Within DFT-r2SCAN, phosphorus at a Σ7 (321)[-111] symmetrical tilt grain boundary in face-centered cubic rhodium (number of solute atoms per unit GB area = 1.23 nm⁻²) (remark: this method missed its lab check) is found to have a minimum segregation energy over all sites, relative to the most stable bulk Rh site (negative if bound) of -1.68 eV.

O diffusion along the coincidence interface of Rh(111) with two sheets of graphene (13:16 interface supercell, layers twisted by 13.9°, graphene lattice strained -1.6% and -1.6%) was studied in rev-vdW-DF2 (remark: the same calculation in r2SCAN missed its lab check; an idealized interface), where its segregation energy from the Rh lattice interior, most stable bulk site as reference (negative = stable segregation) equals -2.97 eV.